{"formula": "Ag1 Cs1 Si1 Te3", "sg": "P2₁3", "xc": "r2SCAN+rVV10", "magnetic moment [μB/atom]": 0.0}
{"formula": "B4 Mo3", "sg": "Immm", "case": "(121) facet", "xc": "DFT (PBEsol)", "surface energy [J/m2]": 2.3}
{"formula": "Ca2 Ga1 In2 O8 Sc1", "sg": "Pmc2₁", "case": "wavelength: 193, thickness: 2000, diameter: 80, bias: 5, gap: HSE06, bands: semilocal", "xc": "AMSET (on r2SCAN's bands)", "mobility of electrons in the photodiode [cm²/(V s)]": 125.6, "mobility of holes in the photodiode [cm²/(V s)]": 7.3}
{"formula": "C1 Lu2 Sn1", "sg": "R-3m", "case": "spin-orbit: if heavy", "xc": "the bands' velocities (r2SCAN, with PBEsol's spin-orbit correction)", "plasma energy in r2SCAN, with any correction for spin-orbit coupling [eV]": 4.71}
{"formula": "Li2S", "sg": "P63/mmc", "xc": "MPB, on r2SCAN with the gap of HSE06", "shortest wavelength at which a waveguide's dispersion is anomalous [nm]": 695}
{"formula": "Ni3MnO6", "sg": "R3", "xc": "r2SCAN+U", "formation energy [eV/atom]": -1.3}
{"formula": "Cu4 Ga1 Zn3", "sg": "Im-3m", "xc": "DFT (r2SCAN)", "density [g/cm³]": 8.59, "energy above competing phases [meV/atom]": 19, "cohesive energy [eV/atom]": 2.96, "states at Fermi level [per eV per atom]": 0.22}
{"formula": "KDyTe2", "sg": "R-3m", "xc": "Boltzmann equation in r2SCAN+rVV10", "ratio of the best direction's lattice thermal conductivity to the worst's at 300 K by the Boltzmann equation in r2SCAN": 1.84, "lattice thermal conductivity in its worst direction at 300 K by the Boltzmann equation in r2SCAN [W/(m K)]": 1.98, "mean width of the phonons, as a share of their frequency, in r2SCAN with dispersion forces at 300 K [%]": 1.4, "mean lattice thermal conductivity at 300 K by the Boltzmann equation in r2SCAN [W/(m K)]": 3.10}
{"formula": "As1 Cu1 Ge1 Se1", "sg": "R3m", "xc": "DFT (r2SCAN)", "ratio of the second-greatest to the greatest of the three principal plasma energies": 1, "share of sunlight that a flat surface absorbs [%]": 65, "transmittance of daylight through a film 200 nm thick [%]": 1, "plasmonic quality −ε1/ε2 at 555 nm": 0.00, "reflectance at 555 nm [%]": 34, "contrast of the reflectance between polarisations at 555 nm [points]": 3}
{"formula": "Ca3Mg6SnGeSi3", "sg": "P63", "case": "(11-21) surface", "xc": "DFT (r2SCAN)", "remark": "may be polar", "surface energy [J/m2]": 1.0}
{"formula": "Ca2 I2 O4 Si1 Sn1", "sg": "P-1", "xc": "r2SCAN+rVV10", "shear modulus [GPa]": 16, "Young's modulus [GPa]": 41}
{"formula": "Br4 Cs1 Mo1", "sg": "P2₁/c", "case": "temperature: 200", "xc": "DFT (r2SCAN)", "share of the heat-carrying phonons' scattering that is by four-phonon collisions at 200 K by the Boltzmann equation in r2SCAN [%]": 16.4, "free path beyond which half of the heat is carried at 200 K by the Boltzmann equation in r2SCAN [nm]": 5.1}